Computed values

* triclinic AlPO3Se (P1, no. 1): SevenNet-l3i5 (machine-learned potential) (remark: without LO-TO splitting) highest optical phonon frequency at Γ 1033 cm⁻¹
* tetragonal Y3Rh2Ag (P4/mmm, no. 123), +1.5% (001) biaxial strain: r²SCAN ⟨σ∥⟩ (tension positive) 1.665 GPa
* Ba2HfTiRh2P4 (C222): HSE06 cell volume per atom 21.2 Å^3/atom
* orthorhombic TaRu2 (Cmmm, no. 65): HSE12 calculated bandgap 0.00 eV